Crystal, Symmetry, Theory, Mean atomic volume [Å³/atom]
HfAgSi2, P4/nmm, HISS, 16.5